Calculated properties

HSE06 gives an O vacancy near the SiO2/Si(001) interface (model 3) (Si side of interface 1, d = 0.3 Å) (remark: one site in one model; shallow levels aren't counted) a stable charge across the gap of Si of 0.00 e.